Task: estimate the HSEsol result for cubic SrCa3Po4 in #221.
Answer: theoretical lowest direct bandgap 2.098 eV and median energy of optical transitions 5.053 eV

Task: estimate the MGGAC result for monoclinic SrPb5Se6 in #12.
Answer: theoretical lowest direct bandgap 1.423 eV

Task: estimate the HSE06 result for monoclinic Cd5Be3S7Te in #8 (under uniaxial strain of -3% in the [010] direction, other dimensions fixed).
Answer: theoretical lowest direct bandgap 2.250 eV, energy relative to the unstrained structure 6.702 meV atom⁻¹ and σ_uniaxial (tensile > 0) -3.087 GPa

Q: What does PBEsol give for orthorhombic Mg2Pb3S3Se2 in #44 (pressurized to 2 GPa)?
A: The theoretical lowest direct bandgap is 0.627 eV.